Task: estimate the RPBE//rev-vdW-DF2 result for the elementary step SiBrI* + * → SiI* + Br* on tetragonal MoSi2(112) with Si termination.
Answer: Ea from the adsorbed reactant 0.17 eV

Q: What does r2SCAN+rVV10//rev-vdW-DF2 give for the surface reaction OSiO_ads → SiO_ads + O_ads on single-crystal Ru(0001) (remark: the same calculation in rev-vdW-DF2 missed its lab check)?
A: The Ea from the adsorbed reactant is 0.85 eV.

Task: estimate the optB88-vdW//rev-vdW-DF2 result for Mo(c-CCHCHCHCHCH)(C6H6)* → Mo(C6H6)* + c-CCHCHCHCHCH* on Mo(321) (remark: the same calculation in rev-vdW-DF2 missed its lab check; the barrier may be too low, as DFT didn't follow the whole path; the barrier may be far too high, as the path may not begin at the reactant's lowest pose).
Answer: Ea from the adsorbed reactant 0.60 eV

Task: estimate the RPBE//rev-vdW-DF2 result for CHC(ads) → C2(ads) + H(ads) on TiN(100) with mixed N/Ti termination.
Answer: Ea from the adsorbed reactant 2.36 eV

Task: estimate the rev-vdW-DF2 result for RuCl(CO)2(a) → Ru(CO)2(a) + Cl(a) on the (110) face of CsCl-prototype RuSi terminated by both Ru and Si (remark: this method missed its lab check; the saddle is mainly another motion than the bond's breaking).
Answer: Ea from the adsorbed reactant 0.35 eV

Task: estimate the r2SCAN+rVV10//rev-vdW-DF2 result for the surface reaction cyclo[C(CHCH3)CHCHCHCH]* → cyclo[C(CHCH3)CCHCHCH]* + H* over the Si-terminated (111) plane of NiSi2 (remark: the same calculation in rev-vdW-DF2 missed its lab check).
Answer: Ea from the adsorbed reactant 1.61 eV and energy of the activated complex relative to the reactant in the gas phase -0.84 eV

Task: estimate the optB88-vdW//rev-vdW-DF2 result for the surface reaction cyclo[CH(SiH2)CHCHCHCH]* → cyclo[CH(SiH)CHCHCHCH]* + H* over the Si-terminated (10-12) plane of TaSi2 (remark: the same calculation in rev-vdW-DF2 missed its lab check).
Answer: Ea from the adsorbed reactant 0.87 eV

Task: estimate the optB88-vdW//rev-vdW-DF2 result for the surface reaction C2H2_ads → CHC_ads + H_ads on single-crystal Rh(211) (remark: the same calculation in rev-vdW-DF2 missed its lab check).
Answer: Ea from the adsorbed reactant 0.28 eV and energy of the activated complex relative to the reactant in the gas phase -2.69 eV